Simulation summary

- HfZrCoCu (space group Amm2): r2SCAN nearest neighbours (Co–Cu) 2.64 Å, nearest neighbours (Hf–Co) 2.69 Å, nearest neighbours (Zr–Cu) 2.71 Å
- Mg6IrAg5 (space group Immm, #71): r2SCAN nearest neighbours (Mg–Ir) 2.71 Å, nearest neighbours (Mg–Ag) 2.78 Å
- C8H22Br2Si3 (space group C2/c, #15): r2SCAN+rVV10 nearest neighbours (C–H) 1.09 Å, nearest neighbours (Si–C) 1.87 Å, nearest neighbours (C–Br) 1.98 Å
- Ba2InUO6 (space group I4/m, #87): r2SCAN+U nearest neighbours (U–O) 2.15 Å, nearest neighbours (In–O) 2.17 Å, nearest neighbours (Ba–O) 2.82 Å
- SrIrIn (space group C2/m): r2SCAN nearest neighbours (Ir–Ir) 2.46 Å, nearest neighbours (Ir–In) 2.74 Å, nearest neighbours (Sr–Ir) 3.21 Å
- Eu4OCl6 (space group P63mc, #186): r2SCAN+rVV10 nearest neighbours (Eu–O) 2.32 Å, nearest neighbours (Eu–Cl) 2.92 Å
- EuLu2Se3 (space group P-3m1, #164): r2SCAN nearest neighbours (Lu–Se) 2.82 Å, nearest neighbours (Eu–Se) 3.00 Å
- NaLiS (space group Pnma, #62): r2SCAN nearest neighbours (Li–S) 2.47 Å, nearest neighbours (Na–S) 2.80 Å
- Ag5SbO4 (space group C2/m): r2SCAN nearest neighbours (Sb–O) 1.93 Å, nearest neighbours (Ag–O) 2.29 Å
- SrY4Se5 (space group C2/m): r2SCAN+rVV10 nearest neighbours (Y–Se) 2.80 Å, nearest neighbours (Sr–Se) 2.98 Å
- KUSiO5(OH) (space group P21): r2SCAN nearest neighbours (H–O) 0.97 Å, nearest neighbours (Si–O) 1.61 Å, nearest neighbours (U–O) 1.82 Å, nearest neighbours (K–O) 2.82 Å
- InGaSn3 (space group P21/m, #11): r2SCAN nearest neighbours (Ga–Sn) 2.88 Å, nearest neighbours (Sn–Sn) 3.07 Å, nearest neighbours (In–Sn) 3.16 Å
- AcScRuO6 (space group P312, #149): r2SCAN nearest neighbours (Ru–O) 1.92 Å, nearest neighbours (Sc–O) 2.09 Å, nearest neighbours (Ac–O) 2.52 Å
- La3SbAsN (space group P21/m): r2SCAN+rVV10 nearest neighbours (La–N) 2.23 Å, nearest neighbours (La–As) 2.95 Å, nearest neighbours (La–Sb) 3.23 Å
- NdTbH2I4 (space group P-6m2, #187): r2SCAN+rVV10 nearest neighbours (Nd–H) 2.34 Å, nearest neighbours (Tb–H) 2.34 Å, nearest neighbours (Tb–I) 3.14 Å, nearest neighbours (Nd–I) 3.20 Å
- Ti2NiB2 (space group P4/mbm, #127): r2SCAN nearest neighbours (B–B) 1.83 Å, nearest neighbours (Ni–B) 2.20 Å, nearest neighbours (Ti–B) 2.35 Å